First-principles data

Crystal, Space group, Functional, Result
monoclinic C16H6O8Zn2, C2/c, r2SCAN+rVV10, nearest neighbours (H–C) 1.08 Å; nearest neighbours (C–O) 1.26 Å; nearest neighbours (C–C) 1.38 Å; nearest neighbours (Zn–O) 1.90 Å
K3PrTb2O6, C2/m, r2SCAN shifted to the HSE06 gap, refractive index at long wavelengths 1.82; electronic permittivity 3.32; refractive index at 589 nm 1.85; birefringence at long wavelengths 0.084; birefringence at 589 nm 0.091; Abbe number 39
hexagonal BaMnSe3, P63/mmc, r2SCAN+rVV10, quadrupole coupling size (Mn) 6.73 MHz; highest NQR line (Mn) 2.01 MHz; field gradient Vzz (Se) -20.1 ×10²¹ V/m²; field gradient's asymmetry (Se) 0.41
cubic HfNbMn4, F-43m, r2SCAN meta-GGA, interband ε2 (3 eV) 17; interband ε2 (5 eV) 10